Computed values

r2SCAN+rVV10 run on OH/H-terminated Si0.5Ge0.5(100) (OH on Si and H on Ge in each dimer, alternating sides of the row), etch step (*Ge)(*GeH)(*Si)Si(OH) + HBr(g) → (*Ge)(*GeH)(*Si)SiBr + H2O(g) (HBr replacing OH), reacting Si initially bonded to O (1.66 Å), Si (2.36 Å), Ge (2.40 Å) and Ge (2.47 Å), breaking the 1.66 Å bond, cell area 1.22 nm² (remark: one random arrangement of the alloy) finished: change Δp in the outward component of the cell's electric dipole moment from the starting surface to the activated complex = -0.26 e Å, Hirshfeld charge of the reacting Si in the TS = 0.15 e, Hirshfeld charge of the reacting O in the TS = -0.14 e, Hirshfeld charge of the reacting Br in the TS = -0.22 e, Hirshfeld charge of the reacting H in the TS = 0.14 e, outward surface dipole change per cell from before to after the step, with any gas-phase product removed = -0.14 e Å
DFT-PBEsol run on AlN, Ga at an interstitial site (Ga_i), most stable configuration on the diffusion path (remark: a rival form or path lies close; not checked against measurements) finished: lowest principal value of the elastic dipole tensor for q = +3, EF = E_VBM (positive = expansive) = 5.1 eV, intermediate principal value of the force dipole tensor (elastic dipole, positive for dilation of the crystal) in the +3 charge state, EF at the valence band top = 7.0 eV, P_max(q = +3, EF = E_VBM), largest eigenvalue of the elastic dipole tensor (positive = expansion) = 29.5 eV
DFT-r2SCAN run on Mo2N (fcc metal with ordered N in half of its octahedral holes)(001) / fcc Cu(111) junction, stacking from bottom to top, 3:10 coincidence cell, strain ≤ 1.5%, close-packed rows rotated by 14° from one crystal to the next (remark: an idealized interface) finished: interlayer spacing (between the lower Mo2N and the upper Cu) = 2.33 Å, shortest N-Cu nearest-neighbor distance across the Cu-on-Mo2N interface = 2.27 Å, shortest Mo-Cu nearest-neighbor distance across the Cu-on-Mo2N interface = 2.59 Å
harmonic transition-state theory on r2SCAN+rVV10//rev-vdW-DF2 run on MoBr4 + SiH3 → MoBr3 + SiH3Br reaction with all species adsorbed on Si-terminated Mo3Si(110) (remark: the same calculation in rev-vdW-DF2 missed its lab check on barriers; only an estimate, as no saddle converged) finished: log10 of the forward rate constant in s⁻¹ at 200 °C, per site at unit coverages = 2.6, log10 of the forward rate constant in s⁻¹ at 300 °C, per site at unit coverages = 4.5, log10 of the forward rate constant in s⁻¹ at 400 °C, per site at unit coverages = 5.8, log10 of the reverse rate coefficient in s⁻¹ per surface site at 300 °C, for unit coverages of the reacting species = -0.2